formula; case; functional; remark; E_onset (O K-edge, σ = 0.25 Mb) [eV]; E_centroid (O K-edge XAS, 528–548 eV) [eV]; X-ray absorption peak energy Ep (O K edge, 1st of 3 peaks) [eV]; position of the 2nd of 3 oxygen K-edge absorption peaks [eV]; energy position of peak 3 of 3 in the O K-edge absorption spectrum [eV]
amorphous InGaZnO4; "O atom (of a hydroxyl; neighbours Ga at 1.88 Å (which has 4 O), Zn at 2.06 Å (5 O); H at 0.992 Å; 0.99 Å from the defect) at interstitial H (charge +1; as a hydroxyl; nearest metals Zn at 2.3 Å, Ga at 2.4 Å, Zn at 2.8 Å, In at 3.0 Å and Ga at 3.1 Å), 1 eV broadening, energy scale calibrated to ZnO's measured peak"; LAK with a full core hole on r2SCAN geometries; "such values missed their lab check; a learned potential made the glass; the structure isn't a minimum in HSE06; includes a lasting rearrangement of the glass"; 533.74; 539.29; 535.2; 537.4; 539.3